[MACE-MPA-0 (machine-learned potential)] GeSiO4 (P-421m): elastic constant C44 = 181.8 GPa
[EAM (force field)] CuAgCo2 (R3m): elastic constant C44 = 35.12 GPa, Poisson's ratio (Hill average) = 0.362, longitudinal speed of sound in a polycrystal = 4.597 km/s, transverse speed of sound in a polycrystal = 2.135 km/s, elastic Debye temperature = 303.7 K
[WC] PbCa2BaS (P4/mmm): elastic constant C44 = 12.56 GPa
[SevenNet-0 (machine-learned potential)] Co9HfTaTi (P4mm): elastic constant C44 = 77.41 GPa, Poisson's ratio (Hill average) = 0.368, longitudinal speed of sound in a polycrystal = 4.824 km/s, transverse speed of sound in a polycrystal = 2.204 km/s, elastic Debye temperature = 321.5 K
[MACE-MPA-0 (machine-learned potential)] Ni3Pd4 (R-3m): elastic constant C44 = 59.03 GPa
[DFT (PBEsol)] ZnGeN2 (zinc germanium nitride) (P3m1): elastic constant C44 = 66.39 GPa, Poisson's ratio (Hill average) = 0.287, longitudinal speed of sound in a polycrystal = 6.691 km/s, transverse speed of sound in a polycrystal = 3.660 km/s, elastic Debye temperature = 538.0 K
[PET-MAD-S 1.6 (machine-learned potential)] GeCuPF (P4/mmm), in the SnCuPF lattice: elastic constant C44 = 31.75 GPa, Poisson's ratio (Hill average) = 0.215, longitudinal speed of sound in a polycrystal = 4.051 km/s, transverse speed of sound in a polycrystal = 2.441 km/s, elastic Debye temperature = 310.2 K
[DFT (r2SCAN)] HfB (Fm-3m), on the lattice of HfC (remark: doubtful): elastic constant C44 = 71.93 GPa
[DFT (PBEsol)] Hg2ZnTe3 (I-4m2) (remark: doubtful): elastic constant C44 = 23.55 GPa, Poisson's ratio (Hill average) = 0.340, longitudinal speed of sound in a polycrystal = 3.005 km/s, transverse speed of sound in a polycrystal = 1.481 km/s, elastic Debye temperature = 155.5 K
[PET-OMat-S (machine-learned potential)] AlInPSb (P3m1): elastic constant C44 = 19.41 GPa
[MACE-MPA-0 (machine-learned potential)] HfV2O6 (P-3m1): elastic constant C44 = 132.9 GPa, Poisson's ratio (Hill average) = 0.356, longitudinal speed of sound in a polycrystal = 7.015 km/s, transverse speed of sound in a polycrystal = 3.317 km/s, elastic Debye temperature = 518.3 K
[PET-OMat-S+D3(BJ) (machine-learned potential)] TiSn2S3Se3 (P3m1): elastic constant C44 = 10.62 GPa, Poisson's ratio (Hill average) = 0.276
[SevenNet-0 (machine-learned potential)] CdAu6Li (P4/mmm): elastic constant C44 = 4.95 GPa
[DFT (PBEsol)] Pb2GeSe3 (P-3m1) (remark: doubtful): elastic constant C44 = 54.64 GPa, Poisson's ratio (Hill average) = 0.243, longitudinal speed of sound in a polycrystal = 3.654 km/s, transverse speed of sound in a polycrystal = 2.130 km/s, elastic Debye temperature = 237.8 K
[PET-MAD-S 1.6 (machine-learned potential)] W2V3C5 (I-4m2): elastic constant C44 = 57.67 GPa, Poisson's ratio (Hill average) = 0.384, longitudinal speed of sound in a polycrystal = 6.102 km/s, transverse speed of sound in a polycrystal = 2.651 km/s, elastic Debye temperature = 389.3 K
[EAM (force field)] Ni4Au2Fe (R-3m): elastic constant C44 = 39.12 GPa
[PET-OMAD-S (machine-learned potential)] ZnSiN2 (zinc silicon nitride) (P-6m2): elastic constant C44 = 134.6 GPa
[MACE-MPA-0 (machine-learned potential)] Hg2Cd4STe5 (P3m1): elastic constant C44 = 10.32 GPa, Poisson's ratio (Hill average) = 0.340, longitudinal speed of sound in a polycrystal = 2.904 km/s, transverse speed of sound in a polycrystal = 1.431 km/s, elastic Debye temperature = 145.9 K
[EAM (force field)] Ni9PtFe2 (P4/mmm): elastic constant C44 = 116.6 GPa, Poisson's ratio (Hill average) = 0.323, longitudinal speed of sound in a polycrystal = 5.111 km/s, transverse speed of sound in a polycrystal = 2.614 km/s, elastic Debye temperature = 390.1 K
[DFT (PBE)] CsCl-type HgLi (Pm-3m): elastic constant C44 = 24.73 GPa, Poisson's ratio (Hill average) = 0.273, longitudinal speed of sound in a polycrystal = 2.460 km/s, transverse speed of sound in a polycrystal = 1.375 km/s, elastic Debye temperature = 172.2 K
[DFT (PBEsol)] NiGe (nickel germanide) (Pm-3m): elastic constant C44 = 16.72 GPa
[SevenNet-l3i5+D3(BJ) (machine-learned potential)] RbCsCl2 (P4/mmm): elastic constant C44 = 8.16 GPa, Poisson's ratio (Hill average) = 0.261, longitudinal speed of sound in a polycrystal = 2.988 km/s, transverse speed of sound in a polycrystal = 1.700 km/s, elastic Debye temperature = 175.2 K
[GFN1-xTB (tight binding)] HgPb3Te4 (R-3m): elastic constant C44 = 81.21 GPa, Poisson's ratio (Hill average) = 0.300, longitudinal speed of sound in a polycrystal = 3.886 km/s, transverse speed of sound in a polycrystal = 2.075 km/s, elastic Debye temperature = 223.5 K
[SevenNet-0 (machine-learned potential)] SnNbBa2O6 (P4/mmm): elastic constant C44 = 64.78 GPa